Q: What does ωB97X-D3(BJ) give for gaseous InMe(tBu)⁻ (singlet, anion of: (tert-butyl)(methyl)indium)?
A: The shortest In-C distance (center to ligand) is 2.289 Å, the longest In-C distance (center to ligand) is 2.325 Å and the C-In-C angle is 95 degrees.

Task: estimate the PBE0-D3(BJ) result for gaseous InMe2(dmp) (dmp: 3-dimethylaminopropyl).
Answer: shortest In-C distance (centre to ligand) 2.176 Å, longest In-C distance (centre to ligand) 2.196 Å, In-N distance (centre to ligand) 2.426 Å, intrinsic atomic orbital charge on the central In 0.88 e and Bader charge on the central In 1.26 e

Task: estimate the ωB97X-D3(BJ) result for gaseous In(allyl)3⁺ (doublet, cation of: tris(allyl)indium).
Answer: shortest In-C distance (center to ligand) 2.120 Å, longest In-C distance (center to ligand) 4.015 Å, smallest allyl-In-allyl angle 79 degrees and largest allyl-In-allyl angle 157 degrees

Q: What does ωB97X-D3(BJ) give for gaseous InMe2(nBu)⁺ (doublet, cation of: butyldimethylindium)?
A: The shortest In-C distance (center to ligand) is 2.098 Å, the longest In-C distance (center to ligand) is 2.528 Å, the smallest C-In-C angle is 99 degrees and the largest C-In-C angle is 160 degrees.

Q: What does ωB97X-D3(BJ) give for gaseous InMe3(CO) (name: carbonyltrimethylindium)?
A: The shortest In-C distance (center to ligand) is 2.158 Å, the longest In-C distance (center to ligand) is 2.766 Å, the smallest C-In-C angle is 92 degrees and the largest C-In-C angle is 120 degrees.

Task: estimate the ωB97X-D3(BJ) result for gaseous InMe(nPr)⁺ (singlet, cation of: methyl(propyl)indium).
Answer: shortest In-C distance (center to ligand) 2.085 Å, longest In-C distance (center to ligand) 2.103 Å and C-In-C angle 180 degrees

Q: What does PBE0-D3(BJ) give for gaseous InMe2(OH)?
A: The shortest In-C distance (centre to ligand) is 2.138 Å, the longest In-C distance (centre to ligand) is 2.148 Å, the In-O distance (centre to ligand) is 2.010 Å, the intrinsic atomic orbital charge on the central In is 1.13 e and the Bader charge on the central In is 1.39 e.

Q: What does ωB97X-D3(BJ) give for gaseous In(EtCp)Me (name: (ethylcyclopentadienyl)(methyl)indium)?
A: The shortest In-C distance (center to ligand) is 2.211 Å, the longest In-C distance (center to ligand) is 2.826 Å and the C-In-EtCp angle is 105 degrees.